Formula & Case & Method & Remark & Result \\
\hline
atom of hydrogen bound to the Si-terminated (112) face of tetragonal MoSi2 already covered with 7.3 extra silicon atoms per square nanometer & periodic surface cell of 1.24 square nanometres & rev-vdW-DF2 & the surface itself rearranges; the layer rearranges into a lower form than its reference; the search may have missed a lower arrangement of the layer & shortest bond from adsorbate H to surface Si 1.51 Å \\
gas-phase dissociative electron attachment e⁻ + HfCpCl3 → HfCl3 + Cp⁻ & - & B2GP-PLYP-D3(BJ)//ωB97X-D3(BJ) & not checked against measurements & thermochemical threshold energy at 0 K 2.86 eV \\